DFT results

At the PET-OMat-S (machine-learned potential) level, Li$_{6}$Sb$_{2}$Se$_{3}$S$_{3}$ in P1, No. 1 shows a volume of 22.1 Å³/atom.
According to DFT (PBE), neutral antisite Si on the Pb sublattice (next to 1 Si) in a sheet of Pb$_{3}$SiC$_{2}$ (supercell of 24 atoms) has a density of states within about 0.4 eV of the Fermi level of 0.318 states/eV per atom.